HfNbO4 (P21/c) was studied in DFT-r2SCAN, where its formation energy per atom equals -3.23 eV atom⁻¹. Within r2SCAN+rVV10, Rb6CuZnNb3Te12 (P-1) is found to have a bulk modulus B0 of 15 GPa. The (001) surface of Na2SO4 (Fddd) was studied in HSE06, as a correction to r2SCAN (remark: about 2.1 eV less on a face of like energy), where its ionization energy (HSE06) equals 8.37 eV and its HSE06 electron affinity equals 1.24 eV. Within DFT-r2SCAN, the WPt3 (100) surface (Pmmn) is found to have a γ_surf of 2.06 J/m2. The point defect P_Ge in GeAs (C2/c) was studied in the study of a defect in HSE06 (with r2SCAN+rVV10's lattice and size correction), where its ionisation energy of the P donor (E_CBM − ED) from HSE06 equals 0.33 eV, its acceptor transition level of the defect above the valence band maximum (HSE06) equals 1.47 eV and its HSE06 depth of the defect's deepest level from the nearer band edge equals 0.33 eV. Within r2SCAN+U, Mo7Si15BAsO48 (P1) is found to have a ρ_calc of 3.80 g cm⁻³ and a formation energy ΔEcp relative to the most competing phases of 95 meV atom⁻¹. Li3Mn3O8 (Pmna) was studied in DFT-r2SCAN, where its volume equals 9.4 Å3/atom. the Ta10Ni2Rh3 (010) surface (Pnnm) (NM calculation) was studied in DFT-r2SCAN, where its vacuum work function equals 4.53 eV. Within DFT-r2SCAN, Bi5Nb2O12 (C2/m) is found to have a formation energy per atom of -1.80 eV atom⁻¹. Within r2SCAN+rVV10, Pb3Zr2TiO9 (P3m1) is found to have a formation energy per atom of -2.70 eV atom⁻¹. Within DFT-r2SCAN, LaTiGe (P4/nmm) is found to have a volume of 23.8 Å3/atom. Sr5Bi2Te2 (R3) was studied in r2SCAN+rVV10, where its ρ_calc equals 5.53 g cm⁻³, its formation energy ΔEcp relative to the most competing phases equals 58 meV atom⁻¹ and its E_coh per atom equals 3.69 eV atom⁻¹.